Calculated properties

GeSb3 in R-3m, No. 166 by r2SCAN (remark: doubtful) -> ΔH_mix from the R-3m end members Sb and Ge 14.86 meV/atom
Ge7Sb in R3m by PET-OMat-S (machine-learned potential) (remark: doubtful: the cell and its end members may not have kept one structure) -> ΔH_mix from the R-3m end members Sb and Ge 11.87 meV/atom
Ge5Sb3 in Pm-3m, No. 221 by AM05 (remark: doubtful: the cell and its end members may not have kept one structure) -> ΔH_mix from the R-3m end members Sb and Ge 27.13 meV/atom